Calculated properties

crystal	space group	case	functional	remark	on-site force constant of P along the softest direction [eV/Å²]	intermediate principal value of the onsite force-constant tensor Φii of the phosphorus atom [eV/Å²]	largest eigenvalue of the on-site force-constant matrix of P [eV/Å²]
3C-silicon carbide	-	interstitial phosphorus atom, net charge +1 e	DFT (PBEsol)	from a small supercell, whose images affect the defect strongly	14.6	22.6	25.6
diamond-cubic Ge	Fd-3m	interstitial P, charge -1	DFT (PBEsol)	rough, as its electronic state depends on the k-points; the host's gap nearly or wholly closes in this functional; rough, as an atom is too loosely held to be harmonic; sensitive to a small gap between the defect's levels	1.6	8.6	16.7